Simulation summary

Formula & System & Theory & Remark & Result \\
\hline
clean (110) surface of tungsten & Mo(CO)6 adsorbed on a full inhibitor layer of pyrrole (bound by pyrrole → C4H4N* + ½ H2; 4.7 per nm²), cell footprint 1.48 nm² & transition-state theory on optB88-vdW//r2SCAN+rVV10 & not checked against measurements; with estimated vibrations & molecular desorption activation energy from the local Arrhenius slope at 250 °C 0.68 eV; lg(k$_{des}$/s⁻¹), molecular desorption, T = 150 °C 8.2; lg(k$_{des}$/s⁻¹), molecular desorption, T = 250 °C 9.8; lg(k$_{des}$/s⁻¹), molecular desorption, T = 350 °C 10.9 \\
non-crystalline SiO$_{2}$ with 4.1 surface OH groups per square nanometer & tetrakis(dimethylamido)hafnium adsorbed on a full inhibitor layer of trimethoxy(phenyl)silane (bound by SiPh(OMe)3 + H* → SiC8H11O2* + CH4O; 2.1 per nm²), cell footprint 1.45 nm² & transition-state theory on HSE06-D3(BJ)//r2SCAN+rVV10 & not checked against measurements; one patch of a glass that a learned potential made; the slab has a lower form; with estimated vibrations & molecular desorption activation energy from the local Arrhenius slope at 250 °C 0.79 eV; lg(k$_{des}$/s⁻¹), molecular desorption, T = 150 °C 9.7; lg(k$_{des}$/s⁻¹), molecular desorption, T = 250 °C 11.5; lg(k$_{des}$/s⁻¹), molecular desorption, T = 350 °C 12.7 \\
β-Si$_{3}$N$_{4}$(0001) with 6.0 OH/nm² and 6.0 NH/nm² & 3-hexyne adsorbed, cell footprint 1.50 nm² & transition-state theory on ωB97M-V//r2SCAN+rVV10 & not checked against measurements; the slab has a lower form & molecular desorption activation energy from the local Arrhenius slope at 250 °C 0.58 eV; lg(k$_{des}$/s⁻¹), molecular desorption, T = 150 °C 10.0; lg(k$_{des}$/s⁻¹), molecular desorption, T = 250 °C 11.3; lg(k$_{des}$/s⁻¹), molecular desorption, T = 350 °C 12.2; lg(k$_{des}$/s⁻¹), molecular desorption, T = 450 °C 12.8 \\
clean (110) surface of molybdenum & bis(cyclopentadienyl)dihydridomolybdenum adsorbed on a full inhibitor layer of (dimethylamino)trimethylsilane (bound by SiMe3(NMe2) → SiC5H14N* + ½ H2; 2.0 per nm²), less one molecule per cell,, cell footprint 1.54 nm² & transition-state theory on rev-vdW-DF2//r2SCAN+rVV10 & not checked against measurements; with estimated vibrations & molecular desorption activation energy from the local Arrhenius slope at 250 °C 2.60 eV; lg(k$_{des}$/s⁻¹), molecular desorption, T = 150 °C -12.5; lg(k$_{des}$/s⁻¹), molecular desorption, T = 250 °C -6.5; lg(k$_{des}$/s⁻¹), molecular desorption, T = 350 °C -2.5 \\
clean (0001) surface of ruthenium & bis(acetylacetonato)dicarbonylruthenium adsorbed on a full inhibitor layer of aniline (bound by aniline → C6H6N* + ½ H2; 1.9 per nm²), cell footprint 1.57 nm² & transition-state theory on optB88-vdW//r2SCAN+rVV10 & not checked against measurements; with estimated vibrations & molecular desorption activation energy from the local Arrhenius slope at 250 °C 2.15 eV; lg(k$_{des}$/s⁻¹), molecular desorption, T = 150 °C -5.3; lg(k$_{des}$/s⁻¹), molecular desorption, T = 250 °C -0.4; lg(k$_{des}$/s⁻¹), molecular desorption, T = 350 °C 3.0 \\
non-crystalline Al$_{2}$O$_{3}$ with 7.2 surface OH groups per square nanometer & MoCl5 adsorbed on a full inhibitor layer of 1,2,4-triazole (bound by triazole + OH* → C2H2N3* + H2O; 2.7 per nm²), cell footprint 1.11 nm² & transition-state theory on HSE06-D3(BJ)//r2SCAN+rVV10 & not checked against measurements; one patch of a glass that a learned potential made; the slab has a lower form; with estimated vibrations & molecular desorption activation energy from the local Arrhenius slope at 400 °C 1.75 eV; lg(k$_{des}$/s⁻¹), molecular desorption, T = 250 °C 0.9; lg(k$_{des}$/s⁻¹), molecular desorption, T = 400 °C 4.7; lg(k$_{des}$/s⁻¹), molecular desorption, T = 550 °C 7.1 \\
clean TiN(100) & 1,3-dimethylimidazol-2-ylidene adsorbed, cell footprint 1.16 nm² & transition-state theory on r2SCAN+rVV10 & not checked against measurements & molecular desorption activation energy from the local Arrhenius slope at 250 °C 1.47 eV; lg(A/s⁻¹) for desorption of the undissociated molecule, T = 250 °C 17.7; lg(k$_{des}$/s⁻¹), molecular desorption, T = 150 °C 0.2; lg(k$_{des}$/s⁻¹), molecular desorption, T = 250 °C 3.6; lg(k$_{des}$/s⁻¹), molecular desorption, T = 350 °C 5.8; lg(k$_{des}$/s⁻¹), molecular desorption, T = 450 °C 7.4 \\
non-crystalline HfO$_{2}$ with 6.7 surface OH groups per square nanometer & (cyclopentadienyl)tris(dimethylamido)zirconium adsorbed, cell footprint 1.19 nm² & transition-state theory on ωB97M-V//r2SCAN+rVV10 & not checked against measurements; includes a rearrangement of the surface; one patch of a glass that a learned potential made & molecular desorption activation energy from the local Arrhenius slope at 250 °C 1.76 eV; lg(k$_{des}$/s⁻¹), molecular desorption, T = 150 °C 1.3; lg(k$_{des}$/s⁻¹), molecular desorption, T = 250 °C 5.4; lg(k$_{des}$/s⁻¹), molecular desorption, T = 350 °C 8.1; lg(k$_{des}$/s⁻¹), molecular desorption, T = 450 °C 10.0 \\
disordered RuO$_{2}$ layer on Ru(0001), with 3.8 OH per nm² (a model of ruthenium's native oxide) & HfCl4 adsorbed on a full inhibitor layer of acetylacetone (enol) (bound by Hacac + OH* → C5H7O2* + H2O; 2.5 per nm²), cell footprint 1.57 nm² & transition-state theory on r2SCAN+rVV10 & not checked against measurements; one patch of a glass that a learned potential made; with estimated vibrations & molecular desorption activation energy from the local Arrhenius slope at 250 °C 1.83 eV; lg(A/s⁻¹) for desorption of the undissociated molecule, T = 250 °C 18.7; lg(k$_{des}$/s⁻¹), molecular desorption, T = 150 °C -3.0; lg(k$_{des}$/s⁻¹), molecular desorption, T = 250 °C 1.1; lg(k$_{des}$/s⁻¹), molecular desorption, T = 350 °C 3.9 \\
clean (111) surface of copper & RuO4 adsorbed on a full inhibitor layer of 1,3-dimethylimidazol-2-ylidene (bound by IMe → C5H7N2* + ½ H2; 3.4 per nm²), less one molecule per cell,, cell footprint 1.48 nm² & transition-state theory on r2SCAN+rVV10 & not checked against measurements; the inhibitors move aside, over an unknown barrier; with estimated vibrations & molecular desorption activation energy from the local Arrhenius slope at 250 °C 4.13 eV; lg(A/s⁻¹) for desorption of the undissociated molecule, T = 250 °C 17.0; lg(k$_{des}$/s⁻¹), molecular desorption, T = 150 °C -32.2; lg(k$_{des}$/s⁻¹), molecular desorption, T = 250 °C -22.8; lg(k$_{des}$/s⁻¹), molecular desorption, T = 350 °C -16.4 \\
non-crystalline TiO$_{2}$ with 4.1 surface OH groups per square nanometer & butanethiol adsorbed, cell footprint 1.46 nm² & transition-state theory on optB88-vdW//r2SCAN+rVV10 & not checked against measurements; one patch of a glass that a learned potential made & molecular desorption activation energy from the local Arrhenius slope at 250 °C 1.11 eV; lg(k$_{des}$/s⁻¹), molecular desorption, T = 150 °C 4.4; lg(k$_{des}$/s⁻¹), molecular desorption, T = 250 °C 6.9; lg(k$_{des}$/s⁻¹), molecular desorption, T = 350 °C 8.6; lg(k$_{des}$/s⁻¹), molecular desorption, T = 450 °C 9.8 \\